Computed values

Crystal  Symmetry  Case  Method  Remark  Result  measured
In(0001) surface  R-3m, no. 166  5.7 Å thick film  PBEsol  doubtful: it includes the strain energy of another functional's geometry  surface energy γ 0.44 J m⁻²  In (I4/mmm): mean surface energy 0.6 J/m²
HfTiNbN3  Imm2, no. 44  -  PBEsol  -  theoretical energy band gap 0.00 eV  -
YScAl4N6  Cm, no. 8  C_N (site 2 of 4), on 1 of 18 sublattice sites  PBEsol  -  net spin magnetization integrated over the cell 0.998 μB; maximum site-projected spin moment 0.318 μB  -
Ti2CN(10-10) surface  R-3m, no. 166  4.3 Å thick film  r2SCAN  doubtful: it includes the strain energy of another functional's geometry  surface energy γ 4.07 J m⁻²  -